DFT results

Mg₂Pd₃Sn₂ (R3m) | PET-OMAD-S (machine-learned potential) (remark: without LO-TO splitting) | maximum zone-center phonon frequency (no LO-TO splitting): 268 1/cm
MgCdAs4 (F222), 1 + 1 superlattice | TASK | theoretical energy band gap: 1.74 eV
LaMo2Si2C (P4/mmm), +1.6% uniaxial strain along [110] | vdW-DF3-opt2 | DOS near EF (about ±0.2 eV): 0.480 states/eV per atom | strain energy Es: 3.065 meV atom⁻¹ | axial stress under uniaxial loading (tensile positive): 3.789 GPa
Rb2AcBiS4 (P2/m), at 4 GPa | r2SCAN+rVV10+SOC | theoretical lowest direct band-gap energy E_dir: 2.058 eV
NaIrTe2 (P63/mmc), +1.5% biaxial strain in the (0001) plane, other dimensions held | DFT-HSE06 (remark: without LO-TO splitting) | maximum zone-center phonon frequency (no LO-TO splitting): 182 1/cm
HfAg (P21/m) | optB86b-vdW | DOS near EF (about ±0.2 eV): 1.106 states/eV per atom | ⟨vF⟩: 2.321 10⁵ m/s
Mg₂YFe₂ (I4/mmm) | MS0 | net spin moment: 0.80 μ_B/atom
Mg₂Hf₃Cu (P4/mmm) | DFT (LDA) | theoretical energy band gap: 0.00 eV